compound	symmetry	method	net canted moment per magnetic ion [μ_B]	canting angle [degrees]
Mn2MoF7	C2	r2SCAN with spin-orbit coupling	0.031	0.31
CaMnO3	Pnma	r2SCAN with spin-orbit coupling	0.075	1.50